Simulation summary

| formula | space group | system | functional | remark | result |
|---|---|---|---|---|---|
| SbTaSe<sub>4</sub> | Cmmm, no. 65 | - | DFT (LDA) | - | density of states within about 0.2 eV of the Fermi level 0.276 states/eV per atom |
| InFeNP | Pmm2, no. 25 | (001) plane strained biaxially by -3% | WC | doubtful | density of states within about 0.2 eV of the Fermi level 0.523 states/eV per atom |
| B2 ZrRu | - | - | WC | - | density of states within about 0.2 eV of the Fermi level 0.311 states/eV per atom; mean Fermi velocity 6.894 10⁵ m/s |
| WCrSiN | Pmm2, no. 25 | cell parameters taken from WMoSiN | revPBE | - | density of states within about 0.2 eV of the Fermi level 0.517 states/eV per atom; mean Fermi velocity 2.564 10⁵ m/s; spin polarisation near the Fermi level 22.68 %; largest spin moment on one atom 1.508 μB |
| WMoO<sub>6</sub> | P4/mmm, no. 123 | external pressure of 15 GPa | DFT (LDA) | doubtful | density of states within about 0.2 eV of the Fermi level 0.075 states/eV per atom |
| Ni<sub>3</sub>Ru | R-3m, no. 166 | - | DFT (r2SCAN) | - | density of states within about 0.2 eV of the Fermi level 1.411 states/eV per atom; mean Fermi velocity 2.909 10⁵ m/s; spin polarisation near the Fermi level -32.78 %; largest spin moment on one atom 0.850 μB |
| PbTiSe<sub>3</sub> | R3m, no. 160 | cell parameters taken from PbTiS<sub>3</sub> | rev-vdW-DF2 | - | density of states within about 0.2 eV of the Fermi level 0.387 states/eV per atom |
| RuO2 | P42/mnm | -0.5% uniaxial strain along [001] | optB88-vdW | - | density of states within about 0.2 eV of the Fermi level 0.553 states/eV per atom; energy relative to the unstrained cell 0.406 meV/atom; uniaxial stress, positive in tension -1.899 GPa |
| RuCuGa | I4mm | - | DFT-PBEsol | - | density of states within about 0.2 eV of the Fermi level 0.959 states/eV per atom; mean Fermi velocity 2.984 10⁵ m/s |
| Pd2Cu2InSnBi2 | P3m1 | - | DFT-PBEsol | - | density of states within about 0.2 eV of the Fermi level 0.353 states/eV per atom |
| Bi3Sb | Cm | +2.25% uniaxial strain along [100], other dimensions held | optB88-vdW | doubtful | density of states within about 0.2 eV of the Fermi level 0.095 states/eV per atom |
| RuNiAl3 | I4mm | +1% biaxial strain in the (110) plane | DFT-PBE | - | density of states within about 0.2 eV of the Fermi level 0.317 states/eV per atom; energy relative to the unstrained cell 2.489 meV/atom; mean in-plane stress, positive in tension 2.982 GPa |
| C15 TiCo2 | Fd-3m | - | DFT-PBE | - | density of states within about 0.2 eV of the Fermi level 1.316 states/eV per atom; largest spin moment on one atom 0.874 μB |
| TaGe | F-43m, no. 216 | - | LDA (VWN) | - | density of states within about 0.2 eV of the Fermi level 0.846 states/eV per atom; mean Fermi velocity 3.769 10⁵ m/s |
| Ca2CuO4Sb | No. 123 | at 10 GPa | DFT (LDA) | - | density of states within about 0.2 eV of the Fermi level 0.186 states/eV per atom |
| CoCu<sub>2</sub>Sn | P-6m2, no. 187 | - | DFT (LDA) | not the ground state | density of states within about 0.2 eV of the Fermi level 1.051 states/eV per atom; mean Fermi velocity 2.462 10⁵ m/s; spin polarisation near the Fermi level -46.89 %; largest spin moment on one atom 0.977 μB |